Compound  Space group  Functional  Mean atomic volume [Å^3/atom]
cubic Ba12Pd6Ag  Im-3, #204  r²SCAN  40.1
Fe2(TeO3)3  Pnma  r2SCAN+U  13.3
Na6CdI8  Fm-3m  r2SCAN+rVV10  34.2
monoclinic LiVF6  C2/m, #12  r²SCAN  12.7